DFT results

When Cl dissolved in Ni at 750 K is calculated with r²SCAN, the intergranular segregation free energy is -1.128 eV, the most negative segregation energy is -1.482 eV and the solute misfit volume is 6.052 Å³.
When rhombohedral GeTe (11-20) on an As2Te3 (201) substrate is calculated with r²SCAN+rVV10 with HSE06 band edges, the valence-band edge of the film above that of the substrate is 0.51 eV and the conduction-band edge of the film above that of the substrate is 0.55 eV.